DFT results

[HSE06 with spin–orbit coupling] Ba2SnTe2S2 (P21/m): S (undoped, τ ∝ 1/DOS, 600 K) = -395 uV/K, S (undoped, τ ∝ 1/DOS, 900 K) = -341 uV/K
[r2SCAN with spin–orbit coupling] SnS2 (R-3m): S (undoped, τ ∝ 1/DOS, 900 K) = -872 uV/K